First-principles data

## In2GaB2P5 [R3m]
vdW-DF2 results
remark: doubtful: it includes the strain energy of another functional's geometry
formation energy per atom: 0.09 eV atom⁻¹

## La2PtAu [Amm2], +1.2% shear strain between [010] and [100]
PET-MAD-S 1.6 (machine-learned potential) results
E_strain: 0.434 meV per atom
shear stress: 0.340 GPa

## wurtz-stannite Li2CdSnS4, (001) biaxial strain, ε = +3.6%
PBEsol results
lowest ω_opt(Γ) (< 0 if imaginary): 42.85 cm⁻¹
average electronic part of the relative permittivity: 5.103
long-wavelength index of refraction (isotropic average): 2.259

## Sr4In2PN [Amm2], +2% uniaxial strain along [100], other dimensions held
PBE results
mean nearest-neighbor separation: 2.878 angstrom
min. P–1NN distance: 2.914 angstrom
longest P–neighbour distance in the first coordination sphere: 2.994 angstrom

## D022 tantalum trialuminide
MACE-MPA-0 (machine-learned potential) results
formation energy per atom: -0.34 eV atom⁻¹
measured: formation enthalpy = -26.1 kcal/mol (298 K)

## NiCuSn2 [No. 164]
PBEsol results
formation energy per atom: -0.19 eV atom⁻¹

## SnSSe, 2D form
HSE06 results
calculated band gap Eg: 1.69 eV

## Hf2ZrTiO8 [No. 1]
PBEsol results
remark: doubtful
average electron effective mass: 2.75 m0